r²SCAN with HSE06 band edges predicts that a B_P center in zinc-blende aluminium phosphide has a donor level (+1/0) above E_v of 0.12 eV and a donor level (+1/0) below E_c of 2.16 eV.